{"formula": "a-InGaZnO₄ (cooling rate 3 K/ps)", "case": "Zn atom (bonded to 4 O; 3.62 Å from the defect) at an O vacancy (charge 0; the missing O was bonded to 1 In, 1 Ga and 2 Zn; nearest metals Ga at 1.5 Å, Zn at 1.5 Å, In at 2.2 Å, Zn at 2.5 Å and Zn at 3.6 Å)", "xc": "HSE06 on r²SCAN geometries", "remark": "such values missed their lab check; a learned potential made the glass", "nuclear quadrupole coupling constant C_Q of ⁶⁷Zn [MHz]": 31.3}